Computed values

We ran r2SCAN+U on RuWO4 in Pnc2, orthorhombic and found that its formation energy is -1.71 eV/atom.
When CoBe8Ga in R3m, rhombohedral is calculated with r2SCAN meta-GGA, the formation energy is -0.02 eV/atom.
When Zn4ZrTi3N8 in Cm is calculated with r2SCANh, the formation energy is -1.06 eV/atom.
We ran r2SCAN+rVV10 on InAs in Pbam, orthorhombic and found that its formation energy is -0.33 eV/atom. Measurements on InAs (F-43m) find a formation enthalpy of -58.6 kJ/mol (298 K).
We ran r2SCAN+rVV10 on Sr4BiSbTe in I212121, orthorhombic and found that its formation energy is -1.46 eV/atom.
When ordered Cs2Hg0.5Cd0.5Sn in P42/m, tetragonal is calculated with r2SCAN+rVV10, the formation energy is -0.29 eV/atom.
We ran HSE06 hybrid DFT on BN in F-43m, cubic and found that its formation energy is -1.29 eV/atom. Experiment gives it a formation enthalpy of -266.8 kJ/mol (cubic (c-BN), 298 K, fluorine combustion calorimetry).
We ran r2SCAN meta-GGA on LiCuSi in Pnma, orthorhombic and found that its formation energy is -0.16 eV/atom.
When Zr2BP in P63/mmc, hexagonal is calculated with DFT (PBEsol), the formation energy is -1.00 eV/atom.
We ran r2SCAN meta-GGA on MgCu in Pm-3m and found that its formation energy is -0.06 eV/atom.
We ran r2SCAN meta-GGA on Hf2B2N in P-6m2, hexagonal and found that its formation energy is -1.34 eV/atom.
We ran r2SCAN meta-GGA on SrPd2Ge in R-3m and found that its formation energy is -0.69 eV/atom.